| crystal | symmetry | system | functional | remark | result |
|---|---|---|---|---|---|
| low-density a-InGaZnO4 model with ρ = 5.24 g·cm⁻³ | - | In atom (with a share of the trapped electrons; neighbours O at 2.12, 2.16 and 2.28 Å; nearest metal Zn at 2.60 Å; 1.79 Å from the defect) at an O vacancy (charge 0; the missing O was bonded to 1 In and 2 Zn; nearest metals Zn at 1.6 Å, In at 1.8 Å, Zn at 2.1 Å, Zn at 3.8 Å and In at 4.0 Å) | DFT (r2SCAN) | not checked against measurements; a learned potential made the glass; with the core hole its sign may differ | In 1s XPS binding energy shift (initial-state approximation) referenced to the mean of all In sites in the defect-free film 0.47 eV; In 1s BE shift (initial state only, same atom, defective minus pristine) 0.39 eV |
| Mo6 cluster on Rh(111) | - | before reaction with the surface | r²SCAN+rVV10 | this method missed its lab check; the program warned about an electronic state; the slab's magnetism may be an artefact | energy of the heaped or upright form less the flat-lying form 0.80 eV |
| gaseous CCl2I2 | - | name: dichlorodiiodomethane | r²SCAN-D4//ωB97X-D3(BJ) | this method's mean absolute error is over its lab check's limit | vertical IE 8.99 eV |
| Al | Fm-3m, No. 225 | W_Al-O_i pair, 108-site supercell, pair distance 5.23 Å, no shared host neighbors, O coordinated to 4 Al | DFT (r2SCAN) | not checked against measurements; may not be converged with the k-mesh | binding energy Eb (positive values indicate an attractive interaction) 0.044 eV |
| isolated neutral Si–Cd atom pair | - | lowest state identified, spin-unrestricted SCF | scalar-relativistic r²SCAN | - | net unpaired electron count at an internuclear distance of 0.2 Å 2; net unpaired electron count at an internuclear distance of 0.25 Å 2; net unpaired electron count at an internuclear distance of 0.3 Å 2; net unpaired electron count at an internuclear distance of 0.35 Å 0.00; net unpaired electron count at an internuclear distance of 0.4 Å 0.00; net unpaired electron count at an internuclear distance of 0.45 Å 0.00 |
| surface reaction CH3CH2CH2CH(a) → CH3CH2CH2C(a) + H(a) on the Si termination of HfSi(210) (unit cell axes b < c < a) | - | - | RPBE//rev-vdW-DF2 | not checked against measurements | reaction energy with each species adsorbed separately 0.47 eV |
| the gas-phase oxidative addition Rh(acac)(cod) + SiH2Cl2 → RhH(SiHCl2)(acac)(cod) | - | acac: acetylacetonate, cod: 1,5-cyclooctadiene | ωB97M-V//ωB97X-D3(BJ) | this method missed its lab check on activation energies | H(TS) − H(separated reactants) at 298 K on the singlet (S = 0) surface 5.7 kJ mol⁻¹ |
| Cl-loss channel forming BeCl⁻ in DEA to gaseous BeCl2 | - | - | r²SCAN-D4//ωB97X-D3(BJ) | not checked against measurements | 0 K thermochemical threshold energy 4.49 eV |
| ZnBr2 | I41/acd, No. 142 | - | r²SCAN+rVV10//rev-vdW-DF2 | not checked against measurements | free energy of formation at 200 °C from solid zinc and Br2 gas at 1 bar, with harmonic phonons -0.957 eV/atom; free energy of formation at 300 °C from solid zinc and Br2 gas at 1 bar, with harmonic phonons -0.906 eV/atom; free energy of formation at 400 °C from solid zinc and Br2 gas at 1 bar, with harmonic phonons -0.856 eV/atom |
| the gas-phase reaction Zn(dmap)2 + H2O → Zn(OH)(dmap) + Hdmap | - | dmap: 1-dimethylamino-2-propoxo | r²SCAN-D4//PBE0-D3(BJ) | not checked against measurements | molar enthalpy of reaction, Δ_rH_m, at 298 K 48.5 kJ mol⁻¹ |
| polar orthorhombic (Pca21) ZrO2 with Y on 3.12% of the cation sites and F on 1.56% of the anion sites | - | stress-free, one quasi-random Zr31YO63F cell | DFT (LDA) | not checked against measurements | lattice constant a 5.220 Å; b 5.025 Å; unit-cell parameter c 5.043 Å |
| diamond cubic Si | Fd-3m | Ge on Si's site next to a vacancy of Si, charge -1, spin 3/2, about C3v symmetry, nucleus: Si with 3 Si at 2.36 to 2.37 Å, with the most spin, mean of 3 alike | r²SCAN on HSE06 geometries | the ground state is unsure; the isotropic part lacks core polarization | ²⁹Si a_iso -161 MHz; axial component b of the ²⁹Si hyperfine tensor (A∥ = a + 2b) -14.6 MHz |
| clean Si0.25Ge0.75(001)-2×1 | - | band of the umbrella of SiH3 bonded to Si (one mode per cell) at the reacting site after the step SiH4(g) → SiH3* + H* (at the two atoms of one dimer (bare Si and bare Si)), 2.5 nm² supercell | rev-vdW-DF2 | the product may have lower forms | harmonic frequency ω 830 cm-1 |
| amorphous In-Ga-Zn-O (In:Ga:Zn = 4:1:1) | - | Ga atom (bonded to 6 O at 1.88 to 2.30 Å), defect-free, melt-quenched sample 4 | r²SCAN with semicore states | such values missed their lab check; a learned potential made the glass | ⁷¹Ga quadrupolar coupling constant C_Q -23.7 MHz |
| wurtzite-structure ZnO with 50% of its cation sites occupied by Be | - | zero stress, one Zn24Be24O48 special quasirandom structure (SQS) | DFT (r2SCAN) | the same calculation in r2SCAN+rVV10 missed its lab check | high-frequency relative permittivity ε∞ perpendicular to c 3.52; high-frequency dielectric constant parallel to the c axis 3.60 |
| BaCu2As2 | I4/mmm, No. 139 | r2SCAN-relaxed structure | hybrid DFT (HSE06) | - | areal ballistic conductance for transport normal to the (001) plane 0.314 ×10¹⁵ S/m²; areal ballistic conductance for transport normal to the (100) plane 0.513 ×10¹⁵ S/m²; areal ballistic conductance for transport normal to the (110) plane 0.501 ×10¹⁵ S/m²; areal ballistic conductance for transport normal to the (101) plane 0.495 ×10¹⁵ S/m²; areal ballistic conductance for transport normal to the (111) plane 0.497 ×10¹⁵ S/m² |
| SiHI* on Si/Ti-terminated Ti5Si3(0001) | - | - | optB88-vdW//rev-vdW-DF2 | the same calculation in rev-vdW-DF2 missed its lab check; the program warned about an electronic state | formation energy relative to SiH4(g), HI(g) and H2(g) -2.73 eV |
| diamond-cubic Ge | Fd-3m | In on Ge's site next to interstitial H, at the measured lattice, charge 0, Cs symmetry, local vibrational mode: the 2nd highest of 3 | DFT-PBEsol | the cell may be too small | vibrational wavenumber in the harmonic approximation using a cell with 64 sites and a single k point 785 cm-1 |
| amorphous In-Ga-Zn oxide (In:Ga:Zn = 2:1:2) | - | O atom (bonded to 1 In, 1 Ga and 2 Zn; to 1 Ga and 2 Zn without the defect; 2.80 Å from the defect) at interstitial H (charge -1; as a hydroxyl; nearest metals Zn at 2.4 Å, In at 2.5 Å, Zn at 2.7 Å, Zn at 2.7 Å and In at 2.9 Å) | DFT (r2SCAN) | not checked against measurements; a learned potential made the glass; metals trap two of the electrons, and in HSE06 such forms are almost never as stable as charge +1; includes a lasting rearrangement of the glass; without the cell's charged background, about 0.2 eV higher per unit of positive charge; with the core hole its sign may differ | O 1s XPS binding energy shift (initial-state approximation) referenced to the mean of all O sites in the defect-free film 0.26 eV; O 1s BE shift (initial state only, same atom, defective minus pristine) 0.65 eV |
| β-Si3N4 | P63/m, No. 176 | Ga-for-Si substitution, charge 0, spin 1/2, about Cs symmetry, nucleus: N with 2 Si at 1.77 Å and 1 Ga at 1.95 Å, with the most spin | r²SCAN on HSE06 geometries | in a test radical the isotropic part was over 25% off the all-electron value | isotropic hyperfine parameter A_iso of ¹⁴N 43.0 MHz; ¹⁴N anisotropic hyperfine constant b (A∥ = a + 2b) 31.9 MHz |
| gaseous BF3(PH3) | - | - | PBE0-D3(BJ) | - | molecular dipole moment 2.04 D; HOMO level -8.45 eV; theoretical HOMO/LUMO gap, ΔEH-L 8.03 eV; E_ZPE 99.0 kJ mol⁻¹; standard entropy S° at 298 K 357 J/(mol K); strongest infrared absorption peak, harmonic wavenumber 1445 cm-1 |
| elementary step CH3C(CH)C(CH2)CH2* + * → CH3C(C)C(CH2)CH2* + H* on RuAl(100) with Al termination | - | - | rev-vdW-DF2 | not checked against measurements | reaction energy with each species adsorbed separately 0.90 eV |
| H_i in a-In-Zn-O (In:Zn = 2:1) | - | simulation cell of 168 atoms, sample ID 6 | hybrid DFT (HSE06) | a learned potential made the glass; the activation energy is too high, to judge by measurements | activation energy for long-range migration out of the deepest trap site, charge +1 1.11 eV |
| MoSe2(bottom)/WSe2(middle)/MoSe2(top) trilayer in AbA CaC AcA registry | - | atomic planes listed from the bottom, A/B/C for anions, layers strained to share one in-plane unit cell | r²SCAN+rVV10 | not checked against measurements | interlayer charge transfer (electrons moving from layer 1 up to layer 2) -2.57 ×10¹² cm⁻²; interlayer charge transfer (electrons moving from layer 2 up to layer 3) 1.15 ×10¹² cm⁻² |
| a (111) superlattice of rock-salt SrO and BaO | - | 1 and 1 cation planes in turn, stress-free | DFT-PBEsol | not checked against measurements | energy relative to 0.5 rock-salt SrO + 0.5 rock-salt BaO 39.5 meV per formula unit |
| reaction Ru(CH2CHCHCH2)(PhEt)(g) + 14/5 N2H4(g) → Ru(s) + 4/5 PhEt(g) + 28/5 HCN(g) + 34/5 H2(g) | - | PhEt: ethylbenzene | CCSD(T) with measured sublimation enthalpies | - | ΔHr at 298 K 3.02 eV |
| amorphous Al2O3 with 7.2 OH per nm² | - | reaction O-H* + AlMe3 → O-AlMe2* + CH4 (AlMe3 = trimethylaluminium) at a full inhibitor layer of (dimethylamino)trimethylsilane (bound by SiMe3(NMe2) + H* → SiC3H9* + C2H7N; 2.7 per nm²), less one molecule per cell,, 1.11 nm² cell | HSE06-D3(BJ)//r²SCAN+rVV10 | not checked against measurements; one patch of a glass that a learned potential made; the slab has a lower form | transition-state energy relative to the separated reactants -1.55 eV; activation energy from the adsorbed state 0.28 eV; shift of the transition-state energy by the inhibitor, inhibited less uninhibited surface, each at its best site -0.10 eV; ΔEr for forming the adsorbed products from the non-interacting reactants -3.66 eV; E(separated products) − E(separated reactants) -3.39 eV |
| reaction P2* → 2 P* on Si-terminated C54-TiSi2(111) | - | - | harmonic transition-state theory on rev-vdW-DF2 | this method missed its lab check on barriers | log10 kf(200 °C) in s⁻¹ 8.3; log10 kf(300 °C) in s⁻¹ 9.0; log10 kf(400 °C) in s⁻¹ 9.5; lg(k_rev/s⁻¹) at 300 °C, site-normalised, unit coverages 7.8 |
| 4H-SiC (P63mc) with a substitutional In concentration of 1.0×10²¹/cm³ (2.08% of C lattice sites) | - | neutral dopant in a periodic supercell, hexagonal site with 4 Si neighbors, undoped r2SCAN lattice parameters, 3m site symmetry, without SOC | TASK on r²SCAN geometries | not checked against measurements; another form is close in energy, and other methods may prefer it | doping-induced shift of the lowest level of the split conduction band edge (minority spin) -0.198 eV; spectral weight of the lowest component of the split conduction band minimum in the minority-spin channel 23 %; energy shift on doping of the second-lowest component of the split conduction band minimum in the minority-spin channel 0.093 eV; spectral weight of the second-lowest minority-spin level derived from the conduction-band edge 68 % |
| CdTe | F-43m, No. 216 | Ag solute atom at an Cd lattice site, coherent TB on (111),, twinned by rotation, not reflection, net charge -1 | DFT (r2SCAN) | - | QTAIM charge of Ag in the site adjacent to the fault plane 0.16 e; dNN(Ag), site closest to fault plane 2.792 Å; Bader charge on Ag in the bulk-like region far from the fault 0.16 e; Ag nearest-neighbour distance far from the fault plane 2.79 Å |
| zinc blende Si0.5Ge0.5 | F-43m, No. 216 | F in an interstitial position, ordered phase of the alloy, minimum-energy defect configuration at each q | hybrid DFT (HSE06) | not checked against measurements | ΔE_form at ε_vol = -1.5% (hydrostatic), q = -1, EF at VBM 49 meV; ΔE_form at ε_vol = +1.5% (hydrostatic), q = -1, EF at VBM -49 meV; change in defect formation energy at -2% biaxial strain in the (001) plane, most favorable orientation, charge state -1, Fermi level at the VBM -10 meV; change in defect formation energy at +2% biaxial strain in the (001) plane, most favorable orientation, charge state -1, Fermi level at the VBM -254 meV; formation enthalpy change of the defect in charge state -1 with uniaxial loading along [110] to -1% strain, preferred orientation, Fermi energy at the valence-band edge -61 meV; formation enthalpy change of the defect in charge state -1 with uniaxial loading along [110] to +1% strain, preferred orientation, Fermi energy at the valence-band edge -72 meV |
| 4H-SiC | - | complex formed by a C-on-Si antisite defect and a B-for-Si substitution, 4H polytype, charge +1, C1 symmetry, atom: the defect's C, with 4 C as neighbours | DFT (r2SCAN) | the structure may be metastable in r2SCAN; the structure changed as it relaxed; further local modes may be missing | highest single-atom vibrational wavenumber with all other atoms frozen 848 cm-1; middle principal Einstein frequency of the atom with the rest of the lattice held fixed 719 cm-1; lowest vibrational wavenumber from the single-atom partial Hessian (all other atoms frozen) 466 cm-1 |